formula; space group; case; method; remark; result
B2 PdCu; -; (110)-plane biaxial strain: -1.5%; MEAM (force field); -; "energy relative to the unstrained structure 4.918 meV/atom; avg. in-plane stress (+ = tension) -4.321 GPa"
TiWAlC; P63mc; -; DFT-PBEsol; without LO-TO splitting; highest phonon wavenumber at q = 0 (without LO–TO splitting) 704 cm⁻¹